Calculated properties

4H-SiC [P63mc], interstitial Li; r2SCAN with HSE06 band edges (remark: a lower state may be missing); most positive thermodynamically stable charge state: 1 e; minimum stable charge q<sub>min</sub>: 0.00 e
hydrogenated amorphous silicon nitride (SiN:H) with 20% H (modelled as Si44N62H26), one Ne atom, at one cell's lowest site, centred 2.65 Å from the nearest atom of the undisturbed glass, closest contact Ne to H 2.65 Å; rev-vdW-DF2 on r2SCAN+rVV10 geometries (remark: not checked against measurements; the glass is a bond-switching model); E<sub>sol</sub> (vs. free gas, < 0 if bound): -0.12 eV
cubic boron phosphide, point defect Al<sub>B</sub>; HSE06; shortest Al–P separation, defect charge 0: 2.18 angstrom; Al off-site displacement, q = 0: 0.01 angstrom
gas-phase dissociative electron attachment e⁻ + TiCpBr → TiCp⁻ + Br; ωB97M-V//ωB97X-D3(BJ) (remark: not checked against measurements; a ground state's spin is unsure); 0 K thermochemical threshold energy: 4.31 eV
c-indium(III) oxide, point defect Cr<sub>In</sub>, at the In site with 6 O neighbors (average distance 2.18 Å), spin moment 2 μB in the +1 charge state and 3 μB in the 0 charge state, with the +1 charge state in a metastable structure; r2SCAN + one-dimensional multiphonon theory with HSE06 coupling (remark: the host also self-traps holes; from an extrapolated curve; near or past the s-wave limit, so it only shows fast capture; such values missed their lab check badly, and real capture can be far faster); direct multiphonon hole capture cross-section at 300 K, charge state 0: 1.8e-14 cm²
CuAl<sub>2</sub> (copper dialuminide) [I4/mcm, No. 140], Mo-O pair (Mo on Al's site and interstitial O), θ phase structure, 96-site supercell, 3.88 Å apart, sharing no host neighbours, O beside 4 Al; RPBE on rescaled r2SCAN geometries (remark: not checked against measurements; the interaction reaches far, so further shells and periodic images may matter); E<sub>b</sub> (positive if bound): -0.077 eV
gaseous Ni(CH3)Cp; ωB97X-D3(BJ); electric dipole moment: 1.49 D
uncovered (110) face of molybdenum, C atom (in CH3; bonded to 3 H, and to 3 Mo of the surface; one of 2 alike) of reacted GaMe3 (split into CH3Ga (on Mo) and 2 × CH3 (on Mo)), adsorbate coverage of 0.89 per nm²; r2SCAN ΔSCF on r2SCAN+rVV10 geometries (remark: not checked against measurements; other products may be lower); C 1s core-level shift (CLS) referenced to C with 3 H and one Ga as bonded neighbors in the free TMGa molecule, corrected by adding the work function of the adsorbate-free surface: -0.82 eV; initial-state part of the C 1s shift (relative to C bonded to 3 H and Ga in gaseous GaMe3, after adding the adsorbate-free surface's work function): 2.23 eV; final-state (screening) part of the C 1s shift (relative to C bonded to 3 H and Ga in gaseous GaMe3, after adding the adsorbate-free surface's work function): -3.05 eV
monoclinic zirconium dioxide, point defect Nb<sub>Zr</sub>, global-minimum configuration found for each charge state; DD-r2SCAN (remark: the supercell may bias an open shell's anisotropy; not checked against measurements); strain derivative of the defect formation energy, dE_f/dε, for biaxial tension in the (001) plane, q = -1, E<sub>F</sub> at the VBM: -51 meV/%; rate of change of formation energy with axial tensile strain, stress applied along [100] only, charge -1, electron chemical potential at the valence band maximum: -59 meV/%
clean (0001) facet of Co, reaction Ti(NMe2)4 → C8H23N4Ti* + H* (by C-H scission; Ti(NMe2)4 = tetrakis(dimethylamido)titanium), in-plane cell area 0.84 nm², pressure of the gas 10 Pa; transition-state theory on optB88-vdW//r2SCAN+rVV10 (remark: r2SCAN+rVV10 missed its lab check on sticking probabilities; crowded by its periodic images; with estimated vibrations); Arrhenius activation energy of the reaction from the adsorbed state at 250 °C: 0.44 eV; decadic logarithm of the rate coefficient in s⁻¹ for reaction out of the adsorbed state at 250 °C: 8.5; log10 k<sub>r</sub> (reverse reaction, k<sub>r</sub> in s⁻¹) at 250 °C: 7.3; log10 of the reaction probability per surface collision at 250 °C: 0.0
SiHCl3 adsorbed on α-cristobalite SiO2(101) with 4.9 Si-CH3 per nm², coverage 0.61 per nm², intact; ωB97M-V//r2SCAN+rVV10 (remark: not checked against measurements); E<sub>slab</sub>+ads − E<sub>slab</sub> − E<sub>ads</sub>,free: -0.37 eV
interstitial H in amorphous Ga-Zn oxide (Ga:Zn = 1:5), 150-atom sample no. 5, Fermi level at the conduction band minimum, against ½H2; HSE06 (relaxed in HSE06) (remark: a learned potential made the glass; not checked against measurements); lowest defect formation energy over all sites, charge state +1: -0.80 eV; minimum formation energy across sites in the -1 charge state, excluding non-hydride configurations at -1: 0.50 eV
RhH(CO)<sub>4</sub> + SiH<sub>4</sub> → Rh(SiH<sub>3</sub>)(CO)<sub>4</sub> + H<sub>2</sub> (silylation, gas phase); ωB97X-D3(BJ); entropy change of the reaction at 298 K and 1 bar: -24.2 J/(mol K); ΣZPE(products) − ΣZPE(reactants): -9.0 kJ mol⁻¹
polar orthorhombic (Pca21) Hf0.5Zr0.5O2 with Sc on 6.25% of the cation sites and compensating vacancies on 1.56% of the O sites, (111) film at +2% biaxial strain, one quasi-random Hf15Zr15Sc2O63 cell; r2SCAN+rVV10; cell volume normalized per cation site: 34.25 Å3; mean polar displacement of the anions from their fluorite sites: 0.250 angstrom; average in-plane stress (positive = tensile, negative = compressive): 6.3 GPa
the gas-phase dissociation MoMe(CO)2 → Mo(CO)2 + CH3; B2GP-PLYP-D3(BJ)//ωB97X-D3(BJ) (remark: not checked against measurements; a ground state's spin is unsure); bond dissociation energy D_0: 2.56 eV
reaction AlH3(N(CH3)3)* → AlH3* + N(CH3)3* on Al/Ni-terminated NiAl(110) precovered with 6.4 Cl per nm², 0.94 nm² of surface per periodic cell; harmonic transition-state theory on optB88-vdW//rev-vdW-DF2 (remark: the same calculation in rev-vdW-DF2 missed its lab check on clean surfaces' barriers; the layer rearranges into a higher form than its reference, and a lower one may exist; the search may have missed a lower arrangement of the layer; only an estimate, as no saddle converged; may be too fast, as any rise to the separated fragments isn't counted); log10 of the forward rate constant in s⁻¹ at 200 °C: -1.5; log10 of the forward rate constant in s⁻¹ at 300 °C: 1.4; log10 of the forward rate constant in s⁻¹ at 400 °C: 3.4